Computed values

Formula  System  Method  Remark  Isotropic ¹⁷O hyperfine coupling [MHz]  Principal ¹⁷O hyperfine value (smallest in size) [MHz]  Principal ¹⁷O hyperfine value (middle in size) [MHz]  Principal ¹⁷O hyperfine value (largest in size) [MHz]
amorphous InGaZnO4  O atom (neighbours Ga at 1.87 Å (which has 4 O), In at 2.12 Å (4 O), In at 2.13 Å (5 O); 2.5 Å from the defect) at an O vacancy (charge +1; the missing O was bonded to 3 In and 1 Zn; nearest metals In at 1.8 Å, Zn at 1.9 Å, In at 2.5 Å, In at 2.6 Å and Ga at 3.5 Å)  HSE06 on r2SCAN geometries  not checked against measurements; a learned potential made the glass; this form is never the stable one in HSE06  -52.1  -38.9  -39.5  -77.9